According to r2SCAN+D4, YBiCl6 (space group No. 174) has a formation energy of -1.9 eV per atom.
According to GGA-PBE, Ag2V4O11 (space group C2/m) has a magnetic moment of 0.0 μB per atom.
According to r²SCAN, MnRh2Bi (space group No. 225) has a magnetic moment of 1.4 μB per atom.
At the r²SCAN level, SrPdF4 (space group No. 140) shows a volume of 15 Å³ per atom.
At the r2SCAN+rVV10 level, CdI2-type CoO2 (remark: the magnetic order is undecided) shows a largest atomic moment of 0.85 μB and a magnetisation of 0.00 T.
According to r2SCAN+rVV10, inverse spinel Mg2TiO4 (space group No. 74) has a volume of 11 Å³ per atom.
At the r²SCAN level, UFeB2 (space group No. 62) shows a density of 11.73 g/cm³, an energy above competing phases of 151 meV/atom, a cohesive energy of 5.92 eV/atom and a states at Fermi level of 0.79 per eV per atom.
According to r²SCAN, Ca2PdH4 (space group Imm2) has a formation energy of -0.6 eV per atom.
According to GGA-PBE, K2HfSe3 (space group No. 15) has a density of 4.13 g/cm³ and a cohesive energy of 4.02 eV/atom.
Experiment gives MnS (F-43m) an ordered moment of 5 μB (β, zinc blende, for Mn). At the r2SCANh level, β-MnS (space group No. 216) shows a largest atomic moment of 4.25 μB, a magnetisation of 0.00 T and a lead of parallel spins over the best other order of -138 meV per magnetic atom.
According to r²SCAN, NaAlC (space group P4/nmm) has a theoretical least direct gap of 2.65 eV.
At the r²SCAN level, NaLi3Rh2Bi2 (space group No. 115) shows a magnetic moment of 0.0 μB per atom.